Calculated properties

When the recoil ejection of Hf from the surface of amorphous HfO2 with 6.7 OH per nm² (kick along the outward normal to the Hf atom, which has 7 Hf-O bonds to the surface and lies 4.27 Å below the highest atom, 1.19 nm² cell at 0 K, one trajectory after a recoil of 27.55 eV, the departing fragment being the kicked atoms with any ligands that hung on them, less any that have broken away) is calculated with r²SCAN molecular dynamics (remark: a learned potential made the glass), the local magnetic moment of the ejected fragment (atomic spheres) at 221.8 fs is 0.08 Bohr magnetons and the local magnetic moment of the ejected fragment (atomic spheres) at 248.8 fs is 0.10 Bohr magnetons. We ran r²SCAN molecular dynamics on the recoil ejection of AlH from the surface of H-modified Al(111) (4.8 H nm⁻² added to the bare surface) (kick along the outward normal to the group AlH as a whole, which has 3 Al-Al and 2 Al-H bonds to the surface and whose Al lies 1.49 Å below the highest atom, 0.83 nm² cell at 0 K, one trajectory after a recoil of 1.689 eV, the departing fragment being the kicked atoms with any ligands that hung on them, less any that have broken away) and found that its local magnetic moment of the ejected fragment (atomic spheres) at 16.19 fs is 0.00 Bohr magnetons, its local magnetic moment of the ejected fragment (atomic spheres) at 40.39 fs is 0.00 Bohr magnetons, its local magnetic moment of the ejected fragment (atomic spheres) at 79.67 fs is 0.00 Bohr magnetons and its local magnetic moment of the ejected fragment (atomic spheres) at 148.91 fs is 0.00 Bohr magnetons.